According to GGA-PBEsol, a single W adatom on two layers of pseudomorphic Ag on Mo(110) (remark: not checked against measurements; the adatom is metastable, as it's lower once it enters or rearranges the surface; it may sink or react before it hops; the added element's arrangement is assumed) has a barrier for exchange with a surface atom of 0.719 eV.
At the GGA-PBEsol level, an isolated Al adatom on Al(111) with 0.25 ML of Co substituted into the surface layer (remark: not checked against measurements; a lower route may have been missed; the adatom is partly embedded, or the surface buckles under it; the clean slab's structure differs between functionals; the added element's arrangement is assumed) shows a barrier for exchange with a surface atom of 1.218 eV.